zinc-blende indium phosphide (space group No. 216), As substituting for P, with the pure elements as reservoirs | rev-vdW-DF2 with HSE06 band edges (remark: not checked against measurements) | ΔH_f (E_F = E_VBM + E_g/2): 0.08 eV | ground-state defect charge for E_F − E_V = E_g/2: 0.00 e
reaction Ru(dmbd)(CO)3* → Ru(CH3C(CH2)C(CH2)CH2)(CO)3* + H* on Ru/Si-terminated CsCl-type RuSi(110), dmbd: 2,3-dimethylbutadiene | RPBE//rev-vdW-DF2 (remark: the reactant is unbound in this method, so this means little) | E_TS − E_IS, with the adsorbed reactant as initial state: 1.14 eV